Formula & Space group & System & Functional & Remark & Density of states within about 0.2 eV of the Fermi level [states/eV per atom] \\
\hline
AuInSn & F$\bar{4}$3m & (110) face, 4.7 Å slab & DFT-HSE06 & doubtful & 0.477 \\